[HSE06] rhombohedral In₇Te₁₀ [R32], Ge atom occupying a Te lattice site (site 5 of 5), substitution level 1/20: computed widest gap near the Fermi level = 1.403 eV, computed gap between filled and empty levels = 1.403 eV